{"compound": "Zn₂Ga₃RhO₈", "space_group": "R-3m", "system": "carriers: electrons", "method": "PBEsol, with the gap widened to HSE06's", "electronic permittivity with the gap widened to HSE06's": 4.1, "static permittivity with the gap widened to HSE06's": 10.4}
{"compound": "Th3P4-type trititanium tetranitride", "system": "carriers: holes", "method": "PBEsol, with the gap widened to HSE06's", "electronic permittivity with the gap widened to HSE06's": 16.1, "static permittivity with the gap widened to HSE06's": 70.4}
{"compound": "HgBeTe₂", "space_group": "I-42d", "system": "carriers: holes", "method": "PBEsol, with the gap widened to HSE06's", "electronic permittivity with the gap widened to HSE06's": 9.0, "static permittivity with the gap widened to HSE06's": 13.7}
{"compound": "wurtzite cadmium(II) selenide", "system": "carriers: holes", "method": "PBEsol, with the gap widened to HSE06's", "electronic permittivity with the gap widened to HSE06's": 6.4, "static permittivity with the gap widened to HSE06's": 10.1}
{"compound": "CaSnTe₂", "space_group": "P4/nmm", "system": "carriers: holes", "method": "PBEsol, with the gap widened to HSE06's", "electronic permittivity with the gap widened to HSE06's": 18.9, "static permittivity with the gap widened to HSE06's": 229.6}
{"compound": "Ge3SiO8", "space_group": "Immm", "system": "carriers: electrons", "method": "PBEsol, with the gap widened to HSE06's", "electronic permittivity with the gap widened to HSE06's": 3.7, "static permittivity with the gap widened to HSE06's": 13.5}
{"compound": "ordered Ge₀.₅Si₀.₅", "space_group": "R-3m", "method": "PBEsol, with the gap widened to HSE06's", "electronic permittivity with the gap widened to HSE06's": 13.1, "static permittivity with the gap widened to HSE06's": 13.1}
{"compound": "WMoTe4", "space_group": "P-6m2", "system": "carriers: holes", "method": "PBEsol, with the gap widened to HSE06's", "electronic permittivity with the gap widened to HSE06's": 15.4, "static permittivity with the gap widened to HSE06's": 16.4}
{"compound": "ordered WTe₀.₅Se₀.₇₅S₀.₇₅", "space_group": "R3m", "system": "carriers: holes", "method": "PBEsol, with the gap widened to HSE06's", "electronic permittivity with the gap widened to HSE06's": 11.3, "static permittivity with the gap widened to HSE06's": 11.6}
{"compound": "AgScSe₂", "space_group": "P-3m1", "system": "carriers: holes", "method": "PBEsol, with the gap widened to HSE06's", "electronic permittivity with the gap widened to HSE06's": 10.1, "static permittivity with the gap widened to HSE06's": 33.9}
{"compound": "Sr₄SnO₆", "space_group": "R-3c", "method": "PBEsol, with the gap widened to HSE06's", "electronic permittivity with the gap widened to HSE06's": 3.5, "static permittivity with the gap widened to HSE06's": 17.8}
{"compound": "K2Ge2O3", "space_group": "R-3m", "system": "carriers: both", "method": "PBEsol, with the gap widened to HSE06's", "electronic permittivity with the gap widened to HSE06's": 4.2, "static permittivity with the gap widened to HSE06's": 10.9}
{"compound": "AgCdZnAlTe₄", "space_group": "I-4", "system": "carriers: electrons", "method": "PBEsol, with the gap widened to HSE06's", "electronic permittivity with the gap widened to HSE06's": 7.3, "static permittivity with the gap widened to HSE06's": 10.0}
{"compound": "αII-oxovanadium(V) phosphate", "system": "carriers: holes", "method": "PBEsol, with the gap widened to HSE06's", "electronic permittivity with the gap widened to HSE06's": 4.0, "static permittivity with the gap widened to HSE06's": 12.1}
{"compound": "PtS₂ (platinum disulphide)", "space_group": "P-3m1", "system": "carriers: electrons", "method": "PBEsol, with the gap widened to HSE06's", "electronic permittivity with the gap widened to HSE06's": 19.8, "static permittivity with the gap widened to HSE06's": 21.2}
{"compound": "BSe", "space_group": "P-3m1", "system": "carriers: electrons", "method": "PBEsol, with the gap widened to HSE06's", "electronic permittivity with the gap widened to HSE06's": 6.7, "static permittivity with the gap widened to HSE06's": 6.9}